{"formula": "hydroxylated monoclinic HfO2(-111) surface (2.3 terminal OH/nm², 2.3 bridging OH/nm²)", "case": "surface Hf atom (bonded to 6 O, and to O of the adsorbate; 1.8 Å below the adsorbate-free surface's top heavy atom) beside intact adsorbed tBuCOOH, θ = 0.76 nm⁻²", "xc": "PBEsol ΔSCF on r2SCAN+rVV10 geometries", "remark": "its lab check passed, but had no case like this; its calibration, in a metal, may not carry over; at best metastable, as a reacted form is lower; less sure for a transition metal in a compound", "core-level Hf 4f7/2 binding energy (from the vacuum level of the adsorbate-free surface, calibrated to one measured line) [eV]": 21.17}